r2SCAN+rVV10 gives fcc rhodium(111) deposited on cubic scandium dodecaboride (111) an ideal work of separation of 5.82 J m-2, a smallest cross-interface atomic separation of 2.16 Å and a ΔΦ (Rh relative to ScB$_{12}$) of -0.781 eV.
DFT (r2SCAN) gives Cd$_{2}$GeSiAs$_{4}$ [I$\bar{4}$] (partner: Zn(0001), face: (1 1 0)) a work of adhesion at the interface with Zn(0001) calculated with the r2SCAN functional of 0.47 J m-2 and a ratio of work of adhesion to work of cohesion for the interface with Zn(0001) (DFT-r2SCAN) of 0.599.
HSE06+SOC gives the germanium/SiGe (Ge content 3.125%) heterojunction on Si$_{0.75}$Ge$_{0.25}$(001) a conduction band offset (Si$_{0.96875}$Ge$_{0.03125}$ relative to Ge) of -0.527 eV, a valence band offset (Ge relative to Si$_{0.96875}$Ge$_{0.03125}$) of 0.914 eV, a theoretical energy gap of Ge of 0.583 eV and a theoretical energy gap of Si$_{0.96875}$Ge$_{0.03125}$ of 0.970 eV.
HSE06+SOC predicts that the aluminum arsenide/aluminum phosphide heterojunction on GaAs$_{0.4375}$P$_{0.5625}$(110) has a conduction band offset (AlP relative to AlAs) of -0.114 eV, a valence band offset (AlAs relative to AlP) of 0.647 eV, a theoretical energy gap of AlAs of 1.65 eV and a theoretical energy gap of AlP of 2.18 eV.